Computed values

IrBa3N3 (P6_3/m); r2SCAN; cell volume per atom: 23 Å³ per atom
BiTa2O6 (P4/mmm); PBEsol; cell volume per atom: 14 Å³ per atom
Er4BaLi2Te6 (R3m); r2SCAN; cell volume per atom: 29 Å³ per atom
Sn5AlYCa2Sr3O18 (P2_1/m); HSEsol; cell volume per atom: 12 Å³ per atom
HfCl2 (P6_3/mmc); r2SCAN+D4; cell volume per atom: 21 Å³ per atom
Ir2Os2LaSrSi4 (P-4m2); r2SCAN; cell volume per atom: 18 Å³ per atom
Ga2HgSi6Se2 (R-3m); HSEsol; cell volume per atom: 23 Å³ per atom
Zn2Pd2Sr (I4/mmm); r2SCAN; cell volume per atom: 20 Å³ per atom